Calculated properties

## orthorhombic La₄Cd₂Zn₂Sb₃PO₄ in Fmm2
r2SCAN results
remark: doubtful: it includes the strain energy of another functional's geometry
E_mix (ref. La₂CdZnSb₂O₂ and La₂CdZnP₂O₂, both P4̄m2): 11.43 meV/atom

## orthorhombic TaMoS₃Te in Imm2, neutral antisite Mo on the Te sublattice (MoTe), cell size N_atoms = 24
rVV10 results
remark: doubtful: the cell, or its vacuum, may be too small for this result
mean density of states in a window of roughly ±0.4 eV centred on EF: 0.335 states/eV per atom

## tetragonal chromium monosilicide in P4/nmm, neutral C in an interstitial position (Cᵢ), cell size N_atoms = 32
PBEsol results
mean density of states in a window of roughly ±0.4 eV centred on EF: 0.463 states/eV per atom

## Ir3PtAl4 in P4/mmm
HSE06 results
remark: doubtful: it includes the strain energy of another functional's geometry
ΔHf: -1.1 eV/atom